Task: estimate the PBEsol + Boltzmann transport with a constant relaxation time result for YNi4Si (Cmmm) (r2SCAN structure, axes c < a < b) (remark: the same calculation in r2SCAN missed its lab check on Hall coefficients for a constant mean free path).
Answer: ordinary Hall coefficient for B ∥ a and ωcτ ≪ 1 at 295 K (RH < 0 for electrons) 0.259 ×10⁻¹⁰ m³/C, ordinary low-field Hall coefficient RH for B ∥ b at 295 K (negative for electrons) 0.274 ×10⁻¹⁰ m³/C, ordinary Hall coefficient R0 in the low-field limit (T = 295 K, H ∥ c, negative for electrons) -0.626 ×10⁻¹⁰ m³/C and orientation-averaged normal Hall coefficient at 295 K (low field, negative for n-type conduction) -0.031 ×10⁻¹⁰ m³/C

Task: estimate the HSE06 on r2SCAN geometries result for an In atom (neighbours O at 2.08, 2.11, 2.12, 2.19 and 2.27 Å; nearest metal Ga at 2.93 Å; 5.14 Å from the defect) at an O vacancy (charge +1; the missing O was bonded to 1 In, 2 Ga and 1 Zn; nearest metals Ga at 2.0 Å, In at 2.4 Å, Ga at 2.5 Å, Ga at 2.8 Å and Zn at 2.9 Å) in amorphous InGaZnO4 (remark: a learned potential made the glass; it may ionize in a larger cell; this form is never the stable one in HSE06).
Answer: s-orbital spin population in the atom's PAW sphere 0.004 electrons, l = 1 projected spin population in the atom's PAW augmentation sphere 0.003 electrons and d spin density integrated over the atom's PAW sphere 0.001 electrons